DFT-PBEsol run on Mo2Ru3Co2 (P3m1), Ni substituting for Co (site 4 of 4), 25% Ni finished: density of states within about 0.4 eV of the Fermi level = 1.078 states/eV per atom, spin polarisation near the Fermi level = -9.70 %, net spin moment of the cell = 3.537 μB, largest spin moment on one atom = 1.625 μB
DFT (r2SCAN) run on LaGa6 intermetallic (P4/nbm), (101) slab, 7.1 Å slab finished: density of states within about 0.2 eV of the Fermi level = 0.375 states/eV per atom
DFT (r2SCAN) run on ScIn3Ti2Zn2N2 (Fmmm) finished: density = 6.273 g/cm³, mean distance to the nearest neighbour = 2.321 Å, lattice constant a = 7.954 Å, lattice constant b = 8.926 Å, lattice constant c = 9.605 Å, mean distance from Sc to its 2 nearest neighbours = 2.153 Å
DFT-PBEsol run on gold indium antimonide (Au3In3Sb) (R-3), (0001) slab, 11.2 Å slab finished: surface energy = 0.5 J/m²
DD-RSH-CAM run on chalcopyrite CdSiAs2 (I-42d), germanium incorporated on the arsenic sublattice (Ge_As), 1 out of 16 finished: calculated widest gap near the Fermi level = 0.727 eV, calculated gap between filled and empty levels = 0.394 eV, net spin moment of the cell = 1 μB, largest spin moment on one atom = 0.212 μB [experiment: undoped CdSiAs2 (chalcopyrite, I-42d): band gap 1.55 eV]
DD-RSH-CAM run on Cu2HgBr3I (P1), Te substituting for I, 1 in 5 finished: net spin moment of the cell = 1 μB, largest spin moment on one atom = 0.290 μB
DFT-PBEsol run on barium platinum phosphide (BaPt2P2) (I4/mmm), neutral phosphorus interstitial (P_i), 25-atom supercell finished: density of states within about 0.4 eV of the Fermi level = 0.408 states/eV per atom
N12 run on Ga4Al3InAs6Sb2 (Cm) (remark: doubtful: the gap is so narrow that the bands may be inverted) finished: mean electron mass = 0.03 electron masses
r2SCAN+rVV10 run on lead oxide (PbO) (P4/nmm), tantalum incorporated on the lead sublattice (Ta_Pb), doped with 12.5% tantalum (remark: doubtful) finished: calculated widest gap near the Fermi level = 0.723 eV [experiment: undoped PbO (α-PbO litharge, tetragonal, P4/nmm): band gap 1.92 eV]
DFT (LDA) run on CaNi4Sn2 (I4/mcm) finished: calculated band gap = 0.0 eV
hybrid DFT (HSE06) run on YTaAl intermetallic (P4/nmm) finished: calculated band gap = 0.0 eV
SevenNet-l3i5 (machine-learned potential) run on ZnCo5Al3Si6 (C2/m), close pair finished: interaction energy of the pair (negative for attraction) = 0.150 eV